{"compound": "clean Ru(0001)", "system": "C atom (bonded to H, 2 C and Hf; one of 5 alike) of intact adsorbed HfCp2Cl2, surface coverage 0.99 nm⁻²", "method": "r2SCAN ΔSCF on r2SCAN+rVV10 geometries", "remark": "its lab check passed, but had no case like this; partly dissociated, with a bond stretched by over 18%", "C 1s core-level binding energy (CLBE, Fermi-level reference, aligned to one measured peak) [eV]": 284.45}
{"compound": "hydroxylated monoclinic HfO2(-111) surface (2.3 terminal OH/nm², 2.3 bridging OH/nm²)", "system": "C atom (in C9H17N2Zr; bonded to H, 2 C and Zr; one of 5 alike) of the adsorbed product of the step O-H* + ZrCp(NMe2)3 → O-Zr(C5H5)(NMe2)2* + HNMe2, surface coverage 0.76 nm⁻²", "method": "PBEsol ΔSCF on r2SCAN+rVV10 geometries", "remark": "its lab check passed, but had no case like this; the product may have lower forms", "BE(C 1s) relative to E_vac of the surface prior to adsorption (single-line experimental calibration) [eV]": 289.68}
{"compound": "clean Al(111)", "system": "C atom (in C11H10Co2O5; bonded to O and Co; one of 5 alike) of the adsorbed product of the step CCTBA → CO* + C11H10Co2O5* (CCTBA dissociates at its Co-C bond), surface coverage 0.91 nm⁻²", "method": "PBEsol ΔSCF on r2SCAN+rVV10 geometries", "remark": "its lab check passed, but had no case like this; the product may have lower forms", "C 1s core-level binding energy (CLBE, Fermi-level reference, aligned to one measured peak) [eV]": 286.60}
{"compound": "α-cristobalite SiO2(101) surface with 4.9 single silanol groups per nm²", "system": "C atom (in C2H6O2Sb; bonded to 3 H and C) of the adsorbed product of the step O-Sb(OEt)2* + H2O → O-Sb(OH)(OEt)* + EtOH (earlier: Sb(OEt)3 binds at O-H and loses OEt as EtOH), surface coverage 0.61 nm⁻²", "method": "r2SCAN ΔSCF on r2SCAN+rVV10 geometries", "remark": "its lab check passed, but had no case like this; the product may have lower forms; less sure, as electrons probably drifted into a level that the hole pulls down", "BE(C 1s) relative to E_vac of the surface prior to adsorption (single-line experimental calibration) [eV]": 290.57}
{"compound": "bare W(110)", "system": "C atom (in C2H5N; bonded to 3 H and N) of the adsorbed product of the step NMe2* → MeN=CH2* + H* (earlier: NMe2 is adsorbed alone), coverage 0.88 per nm²", "method": "r2SCAN ΔSCF on r2SCAN+rVV10 geometries", "remark": "its lab check passed, but had no case like this; the product may have lower forms", "C 1s core-level binding energy (CLBE, Fermi-level reference, aligned to one measured peak) [eV]": 285.41}
{"compound": "hydroxylated wurtzite ZnO(0001) (5.6 bridging OH/nm²)", "system": "C atom (in C5H13InNO; bonded to 2 H, C and In) of the adsorbed product of the step O-InMe(dmp)* + H2O → O-In(OH)(dmp)* + CH4 (earlier: InMe2(dmp) binds at O-H and loses Me as CH4; dmp = 3-dimethylaminopropyl), surface coverage 0.92 nm⁻²", "method": "r2SCAN ΔSCF on r2SCAN+rVV10 geometries", "remark": "its lab check passed, but had no case like this; the slab has an unscreened polarization field; the slab's own field lowers the top's lines by roughly 0.2 eV against the substrate's; the product may have lower forms", "BE(C 1s) relative to E_vac of the surface prior to adsorption (single-line experimental calibration) [eV]": 287.37}
{"compound": "clean Co(0001)", "system": "C atom (bonded to O and Ru, and to 3 Co of the surface; one of 2 alike) of intact adsorbed tricarbonyl(1,3-cyclohexadiene)ruthenium, surface coverage 1.19 nm⁻²", "method": "r2SCAN ΔSCF on r2SCAN+rVV10 geometries", "remark": "its lab check passed, but had no case like this", "C 1s core-level binding energy (CLBE, Fermi-level reference, aligned to one measured peak) [eV]": 285.22}
{"compound": "(OH + H)/Si(100)-(2×1) (one pair per dimer, all OH on one side of the row)", "system": "C atom (in a molecule with no bond to the surface; bonded to 2 H, C and S) of intact adsorbed HexSH, surface coverage 0.85 nm⁻²", "method": "PBEsol ΔSCF on r2SCAN+rVV10 geometries", "remark": "its lab check passed, but had no case like this; the surface is metastable, as it has a lower form", "BE(C 1s) relative to E_vac of the surface prior to adsorption (single-line experimental calibration) [eV]": 290.17}